Calculated properties

compound; symmetry; system; theory; remark; result
perovskite BaTiO3 with 1 Sc for Ti and 1 Ta for Ti in 8 formula units; -; lowest arrangement found, stress-free, space group Cm, pseudocubic axes a ≤ b ≤ c; GGA-PBEsol; "not checked against measurements; the cell is polar, so this may be a frozen ferroelectric's response; includes local shifts around the defects"; formal-charge ionic polarization 18.7 μC cm⁻²
alpha-SnO; #129; -; r²SCAN; -; phonon band maximum for the 120-site supercell without the non-analytical correction (NAC) 535 cm⁻¹
amorphous oxide of In and Ga in the atomic ratio 1:5; -; "Ga atom (bonded to 4 O; 2.78 Å from the defect) at interstitial H (charge -1; as a hydroxyl; nearest metals Ga at 2.6 Å, Ga at 2.6 Å, Ga at 2.7 Å, Ga at 2.8 Å and Ga at 2.8 Å)"; LAK on r2SCAN geometries; "such values missed their lab check; a learned potential made the glass; metals trap two of the electrons, and in HSE06 such forms are almost never as stable as charge +1; includes a lasting rearrangement of the glass"; C_Q(⁷¹Ga) 24.2 MHz
amorphous Si3N4 with surface densities of 4.3 NH2 and 4.3 NH per nm²; -; reaction N-H* + AlHMe2 → N-AlHMe* + CH4 (AlHMe2 = hydridodimethylaluminium), 1.16 nm² surface unit cell; HSE06-D3(BJ)//r2SCAN+rVV10; "r2SCAN+rVV10 missed its lab check on barriers; a higher saddle may lie on the way; its edge-sharing tetrahedra may be unusually reactive; one patch of a glass that a learned potential made; the slab has a lower form"; "Ea from the adsorbed state 1.26 eV; energy of the transition state with respect to the separated reactants -0.72 eV"
a-InGaZnO4 obtained at a quenching rate of 3 K ps⁻¹; -; "In atom (neighbours O at 2.05, 2.15 and 2.33 Å; nearest metal Ga at 3.20 Å; 1.7 Å from the defect) with the most spin in its sphere at an O vacancy (charge +1; the missing O was bonded to 1 In, 1 Ga and 2 Zn; nearest metals In at 1.7 Å, Ga at 2.0 Å, Zn at 2.3 Å, Zn at 2.6 Å and Ga at 3.5 Å)"; LAK on r2SCAN geometries; "not checked against measurements; a learned potential made the glass; the isotropic part lacks core polarization; this form is never the stable one in HSE06"; "¹¹⁵In isotropic hyperfine coupling constant 6641 MHz; ¹¹⁵In A-tensor principal value (smallest by absolute value) 6529 MHz; middle eigenvalue of the In-115 hyperfine matrix (ordered by magnitude) 6530 MHz; largest-magnitude principal value of the ¹¹⁵In hyperfine tensor 6865 MHz"
elementary step Co(CO)2* + * → Co(CO)* + CO* on Si-terminated CoSi2(111); -; -; r2SCAN+rVV10//rev-vdW-DF2; this method puts whole depositions too far uphill; reaction energy for separately adsorbed reactants and products -0.49 eV
bare NiSi(010), in the setting Pnma, whose b is the shortest axis; -; "Si atom (in SiH3; bonded to 3 H, and to 2 Ni and Si of the surface) of reacted SiH3Cl (split into SiH3 (on Ni and Si) and Cl (on Si)), coverage 0.89 per nm²"; PBEsol ΔSCF on r2SCAN+rVV10 geometries; "its lab check passed, but had no case like this; the thin slab distorts; the surface is metastable, as it has a lower form; other products may be lower"; "Fermi-referenced Si 2p3/2 XPS binding energy calibrated to a single measured peak 100.15 eV; XPS chemical shift of Si 2p3/2 from the substrate component 0.38 eV"
the reaction Si2H6* → SiH3SiH2* + H* on Si-terminated HfSi(210) (axes b < c < a); -; -; optB88-vdW//rev-vdW-DF2; the same calculation in rev-vdW-DF2 missed its lab check; "activation energy (Ea) relative to the adsorbed reactant state 0.26 eV; transition-state level on the energy profile, with the gas-phase reactant as zero -1.35 eV"
CH3CHNHCH3* on Ru(10-15); -; -; optB88-vdW//rev-vdW-DF2; the same calculation in rev-vdW-DF2 missed its lab check; ΔEf (vs. CH4(g), NH3(g), H2(g)) 0.86 eV
bare (110) face of tungsten; -; "reaction Hf(MeCp)2Me(OMe) → C14H19HfO* + H* (by C-H scission; Hf(MeCp)2Me(OMe) = methoxo(methyl)bis(methylcyclopentadienyl)hafnium) at a full inhibitor layer of acetic acid (bound by AcOH → C2H3O2* + ½ H2; 7.4 per nm²), less one molecule per cell,, 1.48 nm² surface unit cell"; rev-vdW-DF2//r2SCAN+rVV10; "not checked against measurements; a product has no bond to the surface, and might desorb"; energy change of reaction from isolated reactants to adsorbed products 0.93 eV
•Si≡O3 defect near the interface of SiO2 on Si-strained Si0.75Ge0.25(001); -; 3.6 Å into the amorphous SiO2 from interface 2, total charge 0, reaction: Si• + HCl → Si-Cl + H; LC-ωPBE + transition-state theory with a kT/h prefactor; "one path at one site in one model; the released atom ends up bonded, not free; an end point may not be fully relaxed; not checked against measurements"; "base-10 logarithm of the zero-point-corrected forward rate in s⁻¹ at 125 °C 7.0; base-10 logarithm of the zero-point-corrected forward rate in s⁻¹ at 400 °C 9.6; log10(k_rev/s⁻¹) with zero-point energy correction at 125 °C -9.2; log10(k_rev/s⁻¹) with zero-point energy correction at 400 °C 0.1"
the reaction Rh(PF3)* → Rh* + PF3* on Rh(111); -; -; rev-vdW-DF2; this method missed its lab check; activation energy (Ea) relative to the adsorbed reactant state 0.14 eV
the reaction Al(CH3)2* + TaCl5* → Al(CH3)2Cl* + TaCl4* on Al-terminated Al3Ta(110); -; -; RPBE//rev-vdW-DF2; "this method puts whole depositions too far uphill; the program warned about an electronic state"; reaction energy for separately adsorbed reactants and products -1.26 eV
HfCl4 adsorbed on α-cristobalite SiO2(101) with 4.9 NH2 per nm²; -; coverage 0.61 per nm², intact; RPBE-D3//r2SCAN+rVV10; "not checked against measurements; the surface is metastable, as it has a lower form"; adsorption energy E_ads (negative = exothermic) -1.37 eV
Pt-site Ni in free-standing 1T-PtS2 single layer; -; -; rev-vdW-DF2; "a lower bound, as the guest's own compounds aren't counted; not checked against measurements"; "E_f (q = 0, Pt-rich, μ_Ni = μ(fcc Ni)) 0.45 eV; E_f (q = 0, S-rich, μ_Ni = μ(fcc Ni)) -0.54 eV"
amorphous In-Ga oxide (In:Ga = 1:2); -; "In atom (neighbours O at 2.12, 2.16, 2.17, 2.20, 2.21 and 2.23 Å; nearest metal Ga at 2.91 Å; 4.23 Å from the defect) at an O vacancy (charge +1; the missing O was bonded to 1 In and 2 Ga; nearest metals Ga at 1.8 Å, Ga at 2.0 Å, In at 2.3 Å, In at 3.3 Å and Ga at 3.5 Å)"; r²SCAN; "a learned potential made the glass; it may ionize in a larger cell; this form is never the stable one in HSE06"; "s contribution to the local spin moment in the PAW sphere 0.005 electrons; p-projected spin density integrated over the atomic PAW sphere 0.001 electrons; on-site d spin population (PAW sphere) 0.001 electrons"